First-principles data

* InGa2Al2As2P3 [Cm]: PBE+D3 (remark: doubtful: it includes the strain energy of another functional's geometry) mixing enthalpy with respect to Cm InGa₂Al₂As₅ and Cm InGa₂Al₂P₅ 2.240 meV/atom